Q: What does PET-OMat-S+D3(BJ) (machine-learned potential) give for Co4Sb3AsS4 in P1?
A: The E_f is -0.51 eV atom⁻¹.

Task: estimate the SG4 result for Hf2 N1 Zn1 in P6_3/mmc.
Answer: E_f -1.04 eV atom⁻¹

Task: estimate the rev-vdW-DF2 result for Ge2 S1 Se2 Te1 in P3m1.
Answer: E_f -0.12 eV atom⁻¹

Q: What does HSE give for Al3 Co1 Cu2 in C2/m?
A: The E_f is -0.25 eV atom⁻¹.

Q: What does r2SCAN+D4 give for Al4 Ba1 O8 Sr1 in P-31m?
A: The E_f is -3.36 eV atom⁻¹.

Task: estimate the r²SCAN result for As1 Mg1 Sc1 Y2 in P4/mmm.
Answer: E_f -0.51 eV atom⁻¹

Q: What does GGA-PBEsol give for Ga2 In5 Sb7 in I-4m2?
A: The E_f is -0.07 eV atom⁻¹.

Task: estimate the GGA-PBEsol result for Ge2 Mg1 Sc1 in P4/mmm.
Answer: E_f -0.49 eV atom⁻¹

Task: estimate the MACE-MPA-0 (machine-learned potential) result for ZrTi3N4 in Pmmm.
Answer: E_f -1.72 eV atom⁻¹

Task: estimate the TM result for F3 H1 Li4 in Pm-3m.
Answer: E_f -2.39 eV atom⁻¹

Q: What does rVV10 give for Hf1 Si2 Ta2 Zr1 in I4mm?
A: The E_f is -0.59 eV atom⁻¹.

Task: estimate the optB86b-vdW result for Co1 Ru3 Sn8 in P422 (remark: doubtful: it includes the strain energy of another functional's geometry).
Answer: E_f -0.14 eV atom⁻¹

Q: What does PET-OMAD-S (machine-learned potential) give for Ag2 Al2 S1 Te3 in C2?
A: The E_f is -0.38 eV atom⁻¹.

Q: What does DFT-LDA give for I4 In1 Rb3 in Cmmm (remark: doubtful: it includes the strain energy of another functional's geometry)?
A: The E_f is -1.46 eV atom⁻¹.

Task: estimate the r2SCAN+D3(BJ) result for As1 Co1 O4 in C2/m.
Answer: E_f -1.28 eV atom⁻¹

Task: estimate the MACE-MPA-0 (machine-learned potential) result for Ge1 Pb7 Sn2 in R3m.
Answer: E_f 0.25 eV atom⁻¹